Simulation summary

rhombohedral CaAl2O(BO3)2 (space group R-3c, No. 167), T/K = 300
functional: r2SCAN meta-GGA
frequency at 50% cumulative lattice thermal conductivity for 100 nm grains: 120 1/cm
frequency at 90% cumulative lattice thermal conductivity for 100 nm grains: 300 1/cm

Sr4CaTe5 (space group I4/mmm), at 300 K
functional: r2SCAN+rVV10
frequency at 50% cumulative lattice thermal conductivity for 100 nm grains: 66 1/cm
frequency at 90% cumulative lattice thermal conductivity for 100 nm grains: 98 1/cm

verneite (Na2Ca3Al2F14), T/K = 300
functional: r2SCAN meta-GGA
frequency at 50% cumulative lattice thermal conductivity for 100 nm grains: 52 1/cm
frequency at 90% cumulative lattice thermal conductivity for 100 nm grains: 298 1/cm

orthorhombic Sm3GaO6 (space group Cmc21, No. 36), T/K = 300
functional: r2SCAN meta-GGA
frequency at 50% cumulative lattice thermal conductivity for 100 nm grains: 64 1/cm
frequency at 90% cumulative lattice thermal conductivity for 100 nm grains: 183 1/cm

Ba2HfSnO6 (space group Fm-3m), at 600 K
functional: r2SCAN meta-GGA
frequency at 50% cumulative lattice thermal conductivity for 100 nm grains: 128 1/cm
frequency at 90% cumulative lattice thermal conductivity for 100 nm grains: 310 1/cm

orthorhombic Cr2SiO4 (space group Fddd, No. 70), T/K = 300
functional: r2SCAN+U
frequency at 50% cumulative lattice thermal conductivity for 100 nm grains: 116 1/cm
frequency at 90% cumulative lattice thermal conductivity for 100 nm grains: 237 1/cm

Tm2MgSe4 spinel, T/K = 600
functional: r2SCAN+rVV10
frequency at 50% cumulative lattice thermal conductivity for 100 nm grains: 40 1/cm
frequency at 90% cumulative lattice thermal conductivity for 100 nm grains: 106 1/cm

monoclinic Ag2MgF8 (space group P21/c, No. 14), T/K = 600
functional: r2SCAN meta-GGA
frequency at 50% cumulative lattice thermal conductivity for 100 nm grains: 48 1/cm
frequency at 90% cumulative lattice thermal conductivity for 100 nm grains: 209 1/cm

tolovkite (IrSbS), T/K = 300
functional: r2SCAN meta-GGA
frequency at 50% cumulative lattice thermal conductivity for 100 nm grains: 81 1/cm
frequency at 90% cumulative lattice thermal conductivity for 100 nm grains: 125 1/cm

trigonal TiSnGeO6 (space group P-31c, No. 163), T/K = 300
functional: r2SCAN meta-GGA
frequency at 50% cumulative lattice thermal conductivity for 100 nm grains: 113 1/cm
frequency at 90% cumulative lattice thermal conductivity for 100 nm grains: 273 1/cm

monoclinic Mg2Sn3O8 (space group C2/m, No. 12), T/K = 300
functional: r2SCAN meta-GGA
frequency at 50% cumulative lattice thermal conductivity for 100 nm grains: 86 1/cm
frequency at 90% cumulative lattice thermal conductivity for 100 nm grains: 237 1/cm

ZnGa2Te2Se2 (space group P1), at 300 K
functional: r2SCAN+rVV10
frequency at 50% cumulative lattice thermal conductivity for 100 nm grains: 45 1/cm
frequency at 90% cumulative lattice thermal conductivity for 100 nm grains: 81 1/cm